Compound	Symmetry	Method	Density of states within about 0.4 eV of the Fermi level [states/eV per atom]
NbSiC₂	P3m1, #156	DFT-PBEsol	0.396